Calculated properties

r²SCAN+rVV10 run on Ge(110), with one H on each top Ge atom, etch step (*Ge)(*GeH)Ge(OH)2 + H2O(g) → (*Ge)Ge(OH)3 + *GeH2 (H2O breaking the Ge-Ge chain bond; once the site has reacted with 1 H2O), 1.36 nm² cell finished: new Ge-O bond length in the product = 1.80 Å, new Ge-H bond length in the product = 1.53 Å
r²SCAN+rVV10 run on α-cristobalite SiO2(101) with 4.9 single silanols per nm², reaction O-H* + Ge(OMe)4 → O-Ge(OMe)3* + MeOH (first ligand exchange), 1.63 nm² cell finished: new Ge-O bond length in the product = 1.74 Å